DFT results

## Y2Co(SO4)2(TeO3)2 (P-1), neutral S vacancy, S-rich
r2SCAN+U results
defect formation energy without geometry optimisation: 14.91 eV
total moment difference (final − initial): 0.0 μB

## MgHg$_{4}$Se$_{5}$(103) surface (No. 119), top layer Hg, then Se, Hg, Se, Hg, Se and Mg and, on the other side, top layer Se, then Hg and Se
r2SCAN+rVV10 results
surface energy averaged over both terminations: 0.55 J m-2
mean surface stress (f$_{xx}$ + f$_{yy}$)/2 (tension positive): 0.0 N/m

## tetragonal beta-Bi$_{2}$O$_{3}$(110) surface, top layer O, then Bi
DFT (r2SCAN) results
surface relaxation Δz of the outer O atoms (relative to the slab center, outward positive): -0.32 Å

## zinc-blende BAs, interstitial chromium (Cr$_{\mathrm{i}}$) diffusion, charge state 0
RPA+ on HSE06's orbitals results
remark: At the highest saddle the closed shell isn't the lowest electronic state; If the spin changes on the way, to 4 unpaired electrons, the barrier in r2SCAN could be as low as 1.86 eV; If the spin changes on the way, to 4 unpaired electrons, the barrier in HSE06 could be as low as 1.51 eV; If the spin changes on the way, to 2 unpaired electrons, the barrier in r2SCAN in the smaller cell could be as low as 2.58 eV; HSE06's own value at that k-point differs by 0.35 eV from that with the cell's usual sampling, so the defect's levels disperse or its state differs; this method missed its lab check
energy barrier for migration in three dimensions: 3.47 eV

## Ga$_{4}$SbAs$_{3}$ (No. 215), oxygen substitutional on arsenic (O$_{\mathrm{As}}$), at the defect's most favorable μ limit
r2SCAN+rVV10 with HSE06 band edges results
energy of formation for net charge +1 with the electron chemical potential at the VBM: 1.90 eV
energy of formation for net charge 0 with the electron chemical potential at the VBM: 2.46 eV
energy of formation for net charge -1 with the electron chemical potential at the VBM: 2.54 eV

## Zn3BeS4 (P-43m), (310) surface, ending in Zn (out of ZnBe) over S (out of Zn2S2), ZnBe, S, ZnS2 (out of Zn2S2) and S, from the bulk band edges
hybrid DFT (HSE06) results
ionization energy: 6.2 eV

## Ag3InAl2Se6 (I-4), (105) surface, ending in InSe over Se, from the bulk band edges
r2SCAN+rVV10 results
ionization energy: 5.9 eV

## α-SrSiO3 (C2/c), (10-1) surface, ending in O over Sr, from the bulk band edges
hybrid DFT (HSE06) results
ionization energy: 8.0 eV

## CdGa$_{4}$P$_{4}$S (No. 160), electron trapped by its own lattice distortion
DFT (r2SCAN) results
remark: no self-trapped carrier was found
energy gain of the trapped state over the delocalized state: 0.00 eV

## Y$_{5}$S$_{7}$(001) surface (No. 12), top layer S, then Y
DFT (r2SCAN) results
surface energy averaged over both terminations: 0.65 J m-2
mean surface stress (f$_{xx}$ + f$_{yy}$)/2 (tension positive): -0.7 N/m

## Ce$_{0.125}$Zr$_{0.875}$O$_{2}$ (No. 14), disordered solid solution
DFT (r2SCAN) results
volume: 12 A^3/atom

## Li2CeP2 (P-3m1), (10-12) surface, ending in P over Li, from the bulk band edges
DFT (r2SCAN) results
ionization energy: 4.6 eV

## La$_{3}$CuSiS$_{7}$ (No. 173), zirconium substitutional on lanthanum (Zr$_{\mathrm{La}}$)
r2SCAN with HSE06 band edges results
remark: further charges may be stable
ZPL energy for hole capture by the 0 charge state: 1.99 eV
reorganisation energy λ for hole capture by a centre of charge 0: 0.34 eV
mean phonon energy ħω for hole capture at q = 0: 28 meV
lower limit of the Huang-Rhys parameter for hole capture at q = 0: 11.8
classical activation barrier to radiationless hole capture at a centre of charge 0: 2.03 eV
emission peak energy for radiative hole capture in charge state 0: 1.65 eV

## Hg$_{3}$CdSe$_{4}$(110) surface (No. 31), top layer CdSe, then HgSe
r2SCAN+rVV10 results
γ$_{surf}$: 0.3 J m-2

## Cr$_{0.5}$V$_{0.5}$ (No. 229), disordered solid solution
DFT (r2SCAN) results
average V–V nearest-neighbor distance: 2.57 Å
mean first-shell distance R for V–Cr pairs: 2.55 Å
average Cr–Cr nearest-neighbor distance: 2.54 Å

## Ca$_{4}$Ru$_{2}$O$_{9}$(10$\bar{1}$) surface (No. 14), top layer O, then Ca$_{3}$O, from the bulk band edges
DFT (r2SCAN) results
E$_{vac}$ − E$_{CBM}$: 3.0 eV